DFT results

crystal; case; theory; remark; ²⁵Mg isotropic hyperfine coupling constant [MHz]; anisotropic ²⁵Mg hyperfine coupling constant b (A∥ = a + 2b) [MHz]
MgO (magnesium oxide); Ti–H defect pair (Ti_Mg–H_i), charge -1, spin 1, about C3v symmetry, nucleus: Mg with 1 H at 1.79 Å and 6 O at 2.12 to 2.24 Å, 2.84 Å from the atom with the most spin, mean of 3 alike; r²SCAN on HSE06 geometries; the isotropic part lacks core polarization; -0.44; -0.32